formula, symmetry, system, method, E_f [eV]
clinopyroxene CoGe2O6Sr, -, "neutral oxygen vacancy (V_O), O-rich", r2SCAN+U, 3.58
Li4V5O10, P-1, "neutral O vacancy, O-rich", r2SCAN+U, 5.37
K2AuSb, Cmcm, "neutral K vacancy, K-rich", r2SCAN meta-GGA, 1.64
TbCoO3, Pnma, "neutral O vacancy, O-rich", r2SCAN+rVV10, 3.72
Ge2La6SbTe3, C2/m, "neutral tellurium vacancy (V_Te), Te-rich", r2SCAN+rVV10, 4.70
ordered NiGe0.125Si0.875, P-1, "neutral nickel vacancy (V_Ni), Ni-rich", r2SCAN meta-GGA, 1.72
Mg2MnO8P2, P2_1/c, "neutral oxygen vacancy (V_O), O-rich", r2SCAN+U, 5.12
Pd2Y6Zn, Immm, "neutral zinc vacancy (V_Zn), Zn-rich", DFT (PBEsol), 1.46
Na2O6SiTe, R3, "neutral oxygen vacancy (V_O), O-rich", HSE06 hybrid DFT, 2.63
Ag2CdSe3SnTe, Cm, "neutral silver vacancy (V_Ag), Ag-rich", r2SCAN+rVV10, 0.25
N3O2Zr8, C2/m, "neutral nitrogen vacancy (V_N), N-rich", r2SCAN meta-GGA, 3.54
rucklidgeite (Bi2PbTe4), R-3m, "neutral tellurium vacancy (V_Te), Te-rich", r2SCAN+rVV10, 1.99
N3TaZn2, Cmc2_1, "neutral nitrogen vacancy (V_N), N-rich", r2SCANh, 3.50
Hf4N5U, R-3m, "neutral nitrogen vacancy (V_N), N-rich", r2SCAN meta-GGA, 3.43
DyInO3, P6_3cm, "neutral oxygen vacancy (V_O), O-rich", r2SCAN meta-GGA, 3.93
Zr4CN3, C2/m, "neutral N vacancy, N-rich", r2SCAN meta-GGA, 3.43
AgCuHgSe4Si, Pc, "neutral selenium vacancy (V_Se), Se-rich", r2SCAN+rVV10, 1.83
ordered CdSe0.2S0.8, R3m, "neutral selenium vacancy (V_Se), Se-rich", r2SCAN+rVV10, 2.45
Ta2Pd3Se8, Pbam, "neutral Se vacancy, Se-rich", r2SCAN meta-GGA, 2.15
AgCu4Sc5, P4/mmm, "neutral copper vacancy (V_Cu), Cu-rich", r2SCAN+rVV10, 1.19
double perovskite CrO6Sr2Ta, -, "neutral chromium vacancy (V_Cr), Cr-rich", r2SCAN+U, 8.14
CaGe2Rh3, P6/mmm, "neutral rhodium vacancy (V_Rh), Rh-rich", r2SCAN meta-GGA, 1.67
Zr2N, P42/mnm, "neutral N vacancy, N-rich", r2SCAN meta-GGA, 4.27
Hf7N8, P-1, "neutral N vacancy, N-rich", r2SCAN meta-GGA, 4.03